DFT-r2SCAN run on rutile germanium oxide (P42/mnm, #136), point defect Pt_i, minimum-energy geometry along the jump path (remark: not checked against measurements) finished: relaxation volume ΔV_rel of the +2 charge state, Fermi energy at the valence band edge = 24.2 Å3, defect relaxation volume in charge state +2 at E_F = E_CBM = 40.7 Å3
CCSD(T)//PBE0-D3(BJ) run on gas-phase reaction Cu(iPrCp) → Cu + iPrCp (remark: not checked against measurements; the program warned about an electronic state) finished: BDE_298 = 252.3 kJ/mol
G0W0 from r²SCAN + r²SCAN relaxation energies run on ferroelectric LN (R3c, #161), point defect Sn_Nb (remark: a charge may not be stable; the host's gap is unsure; the carriers probably lie mostly on the host's atoms; not converged with the cell's size; not checked against measurements) finished: trap level E_t − E_v (2+/+) = 0.59 eV
rev-vdW-DF2//r²SCAN+rVV10 run on Co(0001) + 6.3 Cl/nm² (adsorbed on the bare surface), reaction 1/2 Cl2(g) → Cl(surface), cell area 0.63 nm² (remark: r2SCAN+rVV10 missed its lab check) finished: avg. reaction energy, zero to current coverage = -2.36 eV, mean reaction energy between 4.8 nm⁻² and this coverage = -2.36 eV
DFT-r2SCAN run on zinc blende gallium(III) arsenide, (H_i + Se_As) complex, ground-state structure at each charge state q (remark: the pair may not be bound) finished: P_min (q = +2, E_F at VBM), lowest principal value of the elastic dipole tensor P_ij (P > 0 for expansion) = 6.9 eV, intermediate principal value of the elastic dipole tensor (positive = expansive) for charge state +2, Fermi level at the VBM = 7.4 eV, P_max(q = +2, E_F = E_VBM), largest eigenvalue of the elastic dipole tensor (positive = expansion) = 11.0 eV
DD-r²SCAN run on c-boron nitride, point defect V_B, M_tot = 2 μ_B at q = -1, M_tot = 1 μ_B at q = -2 (remark: such values missed their lab check) finished: PL band width W(0 K) for hole capture by the -2 state = 0.52 eV
DD-r²SCAN run on bixbyite indium sesquioxide (Ia-3, #206), point defect Mg_In, In site, CN = 6 (O), d_avg = 2.19 Å, M = 2 μB (q = +1), 1 μB (q = 0) (remark: the same atoms are lower as another defect; the host itself traps this carrier about as well) finished: trap level E_t − E_v (+/0) = 0.90 eV, trap depth E_c − E_t (+/0) = 2.62 eV
binary-encounter-Bethe (BEB) theory on G0W0 levels//ωB97X-D3(BJ) run on gaseous NbF5, name: niobium pentafluoride (remark: not checked against measurements) finished: total electron-impact ionization cross section Q_ion(20 eV) = 1.16 Å², total electron-impact ionization cross section Q_ion(30 eV) = 4.04 Å², total electron-impact ionization cross section Q_ion(50 eV) = 7.19 Å², total electron-impact ionization cross section Q_ion(70 eV) = 8.66 Å², total electron-impact ionization cross section Q_ion(100 eV) = 9.43 Å², total electron-impact ionization cross section Q_ion(200 eV) = 8.82 Å²
BEEF-vdW + harmonic transition-state theory on rescaled rev-vdW-DF2 geometries and vibrations run on oxygen diffusion from below toward the Rh(111) surface, adsorbed oxygen at 14.2 atoms per nm² (8 per cell), only the most loosely bound atom below the surface, moving from its most favorable site between 2.15 and 4.3 Å deep to the most favorable one at most 2.15 Å deep (remark: not checked against measurements) finished: decimal logarithm of the rate constant k in reciprocal seconds at 200 °C = 1.2, decimal logarithm of the rate constant k in reciprocal seconds at 300 °C = 3.3, decimal logarithm of the rate constant k in reciprocal seconds at 400 °C = 4.8
HSE06 + Boltzmann transport with a constant mean free path run on Ta4Pd3Te16 (C2/m), r2SCAN structure, axes b < c < a (remark: not checked against measurements; without dispersion, so weakly bound layers or chains may lie too far apart) finished: orbital contribution to the transverse MR ratio (3-axis avg., B·λ = 100 T·nm) = 2.3 %, orbital contribution to the transverse MR ratio (3-axis avg., B·λ = 1000 T·nm) = 63 %, ordinary (orbital) longitudinal magnetoresistance averaged over three axes at a field–mean-free-path product of 100 T nm = 1.6 %, ordinary (orbital) longitudinal magnetoresistance averaged over three axes at a field–mean-free-path product of 1000 T nm = 42 %
PW6B95-D3(BJ)//ωB97X-D3(BJ) run on vapor-phase ligand metathesis of IrCl(CO)3 with Al(C2H5)3 giving Ir(C2H5)(CO)3 and Al(C2H5)2Cl (remark: not checked against measurements) finished: enthalpy of activation at 298 K (singlet pathway, from separated reactants) = -45.8 kJ/mol
HISS run on C-type yttrium(III) oxide, point defect Bi_Y, Y site with 6 O ligands, mean bond length 2.28 Å, net spin moment 0 μB when the charge is -2 and 1 μB when it is -3, metastable geometry at charge -3 (remark: one charge is never the lowest (negative U)) finished: ΔQ in the one-dimensional configuration coordinate diagram (-2/-3) = 5.02 amu^½ Å, largest shift in atomic position between the relaxed -2 and -3 charge states = 0.41 Å
DFT-r2SCAN run on tantalum heminitride (P-31m, #162), vacancy-mediated migration of Be, on the Ta sublattice, in a pair with one Ta vacancy finished: Bader atomic charge of beryllium in the transition-state configuration = 1.28 e, m_Be at the TS = 0 μ_B, defect relaxation volume in the saddle-point configuration = -2.5 Å3, shortest Be–N separation in the transition-state geometry = 1.69 Å
r²SCAN+rVV10 run on otherwise passivated Si(001)-(2×1):H surface, reaction CH3* + H* → CH4(g) (recombinative desorption) at facing atoms of two dimer rows (Si-CH3 and Si-H), simulation cell of area 2.36 nm² finished: zero-point-energy contribution to the activation barrier = -0.07 eV, zero-point energy correction to ΔE, products separated = 0.02 eV
r²SCAN-D4/SMD//B3LYP-D4 run on H3PO4 attack on GeH(GeH3)2–OH (molecular model of germanium) in water with cleavage of the Ge–O bond, 3 added explicit waters, c(etchant) = 1 mol/L, along the associative path (remark: this method missed its lab check; the change with temperature is unreliable; rough, as its top isn't a saddle) finished: base-10 logarithm of the per-bond Eyring rate in s⁻¹ at 80 °C and an etchant concentration of 1 mol L⁻¹ = 3.6, base-10 logarithm of the per-bond Eyring rate in s⁻¹ at 160 °C and an etchant concentration of 1 mol L⁻¹ = 3.6
r²SCAN+rVV10 run on wurtzite Zn0.67Mg0.33O with Ga on 8.33% of the cation sites and compensating vacancies on 4.17% of the cation sites, stress-free, one quasi-random Zn26Mg16Ga4O48 cell finished: volume per cation = 23.19 Å3, unit-cell c/a ratio = 1.569, mean wurtzite internal parameter u = 0.3952